Calculated properties

Q: What does HSE06 on r2SCAN geometries give for an O atom (bonded to 2 In, 1 Ga and 1 Zn; 3.81 Å from the defect) at interstitial H (charge -1; as a hydroxyl; nearest metals Zn at 2.5 Å, In at 2.6 Å, In at 2.7 Å, In at 3.4 Å and In at 3.6 Å) in non-crystalline In–Ga–Zn oxide with [In]:[Ga]:[Zn] = 10:1:1 (remark: such values missed their lab check; a learned potential made the glass; it may ionize in a larger cell; metals trap two of the electrons, and in HSE06 such forms are almost never as stable as charge +1; includes a lasting rearrangement of the glass)?
A: The quadrupole coupling C_Q of ¹⁷O is 2.73 MHz.

Q: What does HSE06 on r2SCAN geometries give for an In atom (neighbours O at 2.13, 2.16, 2.17, 2.23, 2.26 and 2.36 Å; nearest metal Zn at 3.14 Å; 3.94 Å from the defect) at an O vacancy (charge +1; the missing O was bonded to 2 Ga and 1 Zn; nearest metals Ga at 1.7 Å, Ga at 1.8 Å, Zn at 2.0 Å, In at 3.7 Å and Zn at 3.8 Å) in InGaZnO4 with an amorphous structure (remark: a learned potential made the glass; this form is never the stable one in HSE06)?
A: The net s spin on the atom (in its PAW sphere) is 0.010 electrons, the net p spin on the atom (in its PAW sphere) is 0.007 electrons and the net d spin on the atom (in its PAW sphere) is 0.003 electrons.

Q: What does r2SCAN on r2SCAN+rVV10 geometries give for an O atom (bonded to Mo, and to Si of the surface) of intact adsorbed MoO2Cl2 on F–Si(100)(2×1) with one Si–F bond per dimer atom (coverage 0.85 × 10¹⁴ cm⁻²) (remark: a bond of the surface opens)?
A: The Bader charge of O (ground state) is -1.34 e.

Task: estimate the vdW-DF2 result for HBr adsorbed on the bare (111) facet of Pt (coverage 0.94 per nm², reacted: split into Br (on Pt) and H (on Pt), 1 Br-H bond opened) (remark: the same calculation in r2SCAN+rVV10 missed its lab check).
Answer: reactive adsorption energy from the gas (negative if exothermic) -1.18 eV

Q: What does r2SCAN ΔSCF on r2SCAN+rVV10 geometries give for a C atom (bonded to H and 2 C, and to Mo of the surface) of intact adsorbed CoCp2 on bare Mo(110) slab (coverage 0.89 × 10¹⁴ cm⁻²) (remark: its lab check passed, but had no case like this; partly dissociated, with a bond stretched by over 18%)?
A: The core-level C 1s binding energy (from the Fermi level, calibrated to one measured line) is 283.72 eV.

Q: What does rev-vdW-DF2//r2SCAN+rVV10 give for the reaction O-H* + ZrCl4 → O-ZrCl3* + HCl (first ligand exchange) on hydroxylated wurtzite ZnO(10-10), with 3.0 terminal OH, 3.0 bridging OH and 3.0 H2O per nm² (A = 1.34 nm² per surface cell) (remark: r2SCAN+rVV10 missed its lab check on barriers; other bonds change too; the saddle may be that of another motion)?
A: The activation barrier (from the adsorbed state) is 1.13 eV, the transition-state energy (relative to the separated reactants) is -0.67 eV and the reverse barrier (from the adsorbed products) is 0.06 eV.

Q: What does r2SCAN+rVV10 give for H adsorbed on clean RuAl(110), coverage 1.0 nm⁻² (surface area of 1.00 nm² per cell) (remark: from a provisional projection; r2SCAN+rVV10's magnetism here may be an artefact)?
A: The mean ICOHP of the intact back bonds to Al before the modification (surface Ru bonded to 1 H of the added atoms) is -1.94 eV and the mean ICOHP of the intact back bonds to Al after the modification (surface Ru bonded to 1 H of the added atoms) is -1.84 eV.

Task: estimate the TASK result for near-interfacial V_O in an amorphous Al2O3/InGaZnO4 bilayer, both layers amorphous (0.6 angstroms inside the Al2O3 (amorphous) from interface 1) (remark: one site in one model; shallow levels aren't counted; a lower structure may be missing).
Answer: stable charge across the gap of amorphous InGaZnO4 2 e

Q: What does optB88-vdW//r2SCAN+rVV10 give for the reaction Hf(OtBu)4 → Hf(OtBu)3* + OtBu* (Hf(OtBu)4 = tetrakis(tert-butoxo)hafnium) at a full inhibitor layer of acetic acid (bound by AcOH → C2H3O2* + ½ H2; 7.6 per nm²) on Ru(0001) (clean surface) (A = 1.57 nm² per cell) (remark: not checked against measurements; a surface atom is drawn up, over an unknown barrier; from a constrained structure, not a true saddle; the inhibitors move aside, over an unknown barrier)?
A: The transition-state energy (relative to the separated reactants) is 6.30 eV, the activation barrier (from the adsorbed state) is 7.31 eV and the shift of the transition-state energy by the inhibitor (inhibited less uninhibited surface, each at its best site) is 8.23 eV.

Task: estimate the HSE06 on r2SCAN geometries result for an O atom (bonded to 3 In and 1 Zn; 2.83 Å from the defect) at an O vacancy (charge +2; the missing O was bonded to 2 In and 2 Zn; nearest metals Zn at 2.5 Å, Zn at 2.5 Å, In at 2.5 Å, In at 3.0 Å and Zn at 3.1 Å) in non-crystalline In–Ga–Zn oxide with [In]:[Ga]:[Zn] = 2:1:3 (remark: such values missed their lab check; a learned potential made the glass).
Answer: quadrupole coupling C_Q of ¹⁷O -2.96 MHz

Task: estimate the harmonic transition-state theory on RPBE//rev-vdW-DF2 result for CHNH* ⟶ CNH* + H* at the Si-terminated (011) facet of PtSi (lattice constants b < a < c).
Answer: log10 of the forward rate constant in s⁻¹ (200 °C) 2.6, log10 of the forward rate constant in s⁻¹ (300 °C) 4.8, log10 of the forward rate constant in s⁻¹ (400 °C) 6.2 and log10 of the backward rate constant in s⁻¹ (300 °C, per site at unit coverages) 5.3

Q: What does r2SCAN give for interstitial Cu in Ni2Al3 (space group P-3m1)?
A: The relaxation volume (180-site supercell) is 4.2 Å³, the distance from the defect atom to the nearest Al atom is 2.51 Å and the Bader charge of the Cu defect atom is -1.04 e.

Q: What does CCSD(T)//ωB97X-D3(BJ) give for gaseous SiH2MeCl (name: chloro(methyl)silane) (remark: not checked against measurements)?
A: The vertical ionization energy is 11.31 eV and the adiabatic ionization energy is 10.53 eV.

Task: estimate the r2SCAN-D4//ωB97X-D3(BJ) result for the gas-phase dissociative ionization e⁻ + MoCpMe(CO) → MoCpMe⁺ + CO + 2 e⁻ (remark: not checked against measurements; a ground state's spin is unsure).
Answer: thermochemical threshold energy at 0 K 8.00 eV

Q: What does one-shot HSE06 on r2SCAN+rVV10 orbitals and geometries give for an isolated slab with 8 metal-atom layers built from bulk ferroelectric Pca21 ZrO2 in the (110) orientation ([001] polar axis, nitrogen replacing surface oxygen, 1 × (2 N for 3 O) per face per 37 Å²) (remark: not checked against measurements; the k-mesh can miss a band edge)?
A: The ionisation energy (mean of both faces) is 5.87 eV, the electron affinity (mean of both faces) is 1.55 eV and the calculated band gap (counting any surface states) is 4.32 eV.

Q: What does r2SCAN+rVV10//rev-vdW-DF2 give for the reaction Ti(CH3)Cp2* → Ti(CH3)(Cp)* + (Cp)* on Si-terminated C54-TiSi2(111) (remark: the same calculation in rev-vdW-DF2 missed its lab check; a much lower path may exist; DFT didn't follow the whole path)?
A: The activation barrier from the adsorbed reactant is 1.46 eV.

Q: What does optB88-vdW//rev-vdW-DF2 give for the reaction Si2H6* + I* → SiH3SiH2* + HI* on Si-terminated TaSi2(10-12) precovered with 6.5 I per nm² (in-plane cell area 1.53 nm²) (remark: not checked against measurements; the surface itself rearranges; an adsorbed state may be short-lived; the search may have missed a lower arrangement of the layer)?
A: The reaction energy (each species adsorbed separately) is 0.86 eV.

Task: estimate the ωB97M-V//ωB97X-D3(BJ) result for the Ir⁺ + H⁻ ion-pair channel in gas-phase electron–IrH collisions (remark: not checked against measurements; includes a large, rough spin-orbit shift; a ground state's spin is unsure).
Answer: thermochemical threshold energy at 0 K 11.13 eV

Q: What does transition-state theory on r2SCAN+rVV10 give for the reaction SiMe3(OMe) → SiMe3* + OMe* (SiMe3(OMe) = methoxytrimethylsilane) on a-Al2O3 with an OH site density of 7.2 sites/nm² (surface cell area 1.11 nm², p = 10 Pa) (remark: this method missed its lab check on sticking probabilities; one patch of a glass that a learned potential made; the slab has a lower form; with estimated vibrations)?
A: The log10 of the prefactor of the reaction from the adsorbed state in s⁻¹ (250 °C) is 12.7 and the log10 of the rate constant of the reaction from the adsorbed state in s⁻¹ (250 °C) is 2.2.

Task: estimate the r2SCAN on r2SCAN+rVV10 geometries result for a free-standing (110)-oriented anatase TiO2 film (I41/amd, 6 cation layers thick) (clean surface) (remark: not checked against measurements).
Answer: surface energy (mean of both faces) 1.27 J/m2 and magnitude of the difference between its faces' vacuum levels 0.00 eV

Task: estimate the ωB97M-V/SMD//B3LYP-D4 result for the aqueous cleavage of the Si-N bond of Si(NHSiH3)2(OH)-NHSiH3 (a cluster model of silicon nitride) by water (helped by NH3) (3 further explicit waters, etchant at 1 mol/L, associative path) (remark: this method missed its lab check).
Answer: Gibbs energy of the third intermediate relative to the separated reactants (adduct, 25 °C) 37.8 kJ/mol and Gibbs energy of the product complex relative to the separated reactants (25 °C) -10.2 kJ/mol

Q: What does r2SCAN give for slip by 1/2[11-1] on the (112) plane in TaAl3 (space group #139) (interlayer distance across the slip plane: 2.29 Å) (remark: not checked against measurements)?
A: The unstable stacking fault energy (relaxed only along the normal) is 1923 mJ/m², the fraction of the slip at the energy's maximum (relaxed only along the normal) is 0.69 and the greatest restoring stress (relaxed only along the normal) is 19.65 GPa.

Task: estimate the PW6B95-D3(BJ)//ωB97X-D3(BJ) result for the gas-phase insertion AlF3 + SiCl2 → Al(SiCl2F)F2.
Answer: reaction enthalpy at 298 K -106.5 kJ/mol

Q: What does HSE06 on r2SCAN geometries give for an O atom (bonded to 2 In and 2 Ga; 2.45 Å from the defect) at an O vacancy holding one H (charge +1; as H on metal; the missing O was bonded to 1 In and 2 Ga; nearest metals Ga at 1.8 Å, In at 1.9 Å, Ga at 2.2 Å, Ga at 3.6 Å and Ga at 3.7 Å) in non-crystalline In–Ga–Zn oxide with [In]:[Ga]:[Zn] = 1:2:1 (remark: such values missed their lab check; a learned potential made the glass; includes a lasting rearrangement of the glass; the sign means little, as η is near 1)?
A: The quadrupole coupling C_Q of ¹⁷O is -4.30 MHz.